Calculated properties

We ran r2SCAN meta-GGA on Cu2BS3 [Cmc21] and found that its electronic density of states at the Fermi level N(EF) is 0.66 per eV per atom.
We ran r2SCAN meta-GGA on LaPd3Ge [Cmcm] and found that its electronic density of states at the Fermi level N(EF) is 0.54 per eV per atom.
When Ta2MoCr [P4/mmm] is calculated with r2SCAN meta-GGA, the electronic density of states at the Fermi level N(EF) is 0.87 per eV per atom.
We ran r²SCAN+U on rutile chromium dioxide [P42/mnm] and found that its electronic density of states at the Fermi level N(EF) is 0.14 per eV per atom.
We ran r2SCAN meta-GGA on MnFe5Al6 [Cmmm] and found that its electronic density of states at the Fermi level N(EF) is 0.35 per eV per atom.
When intermetallic Ca2Zn2Al3 [C2/m] is calculated with r2SCAN meta-GGA, the electronic density of states at the Fermi level N(EF) is 0.43 per eV per atom.
When intermetallic NdNi2Sn2 [I4/mmm] is calculated with r2SCAN meta-GGA, the electronic density of states at the Fermi level N(EF) is 0.67 per eV per atom.
When intermetallic Ti2TaZn6 [P6/mmm] is calculated with r2SCAN meta-GGA, the electronic density of states at the Fermi level N(EF) is 0.55 per eV per atom.